Computed values

* iridium (Ir) (#225), (111) cleavage through a layer of substitutional Ti on Ir sites, 1 Ti per 4 primitive in-plane unit cells (planar density 3.91 × 10¹⁴ cm⁻²), electrically neutral cell, fracture plane between layers initially 2.22 Å apart: RPBE on rescaled r²SCAN geometries (remark: not checked against measurements) change in the rigid work of separation per Ti atom (from the pure crystal's) 0.53 eV, peak traction (in rigid separation, estimated at r2SCAN's peak opening) 37.6 GPa, relative change in the peak traction (from the pure crystal's, estimated at r2SCAN's peak opening) 0.9 %